Simulation summary

Within HISS, the point defect N_O in monoclinic HfO2 (P21/c) (O site with Hf coordination number 3 and average bond distance 2.08 Å, supercell moment 0 μB for charge +3, 1 μB for charge +2, metastable atomic arrangement for charge +2) (remark: one charge is never the lowest (negative U); a lower electronic state was found; the carrier changes its orbital on the way; one vibration describes it poorly; from an extrapolated curve; such barriers missed their lab check, and real ones can be far lower) is found to have a height of the crossing point above the initial-state minimum in the configuration coordinate diagram, electron capture at q = +3 of 0.00 eV.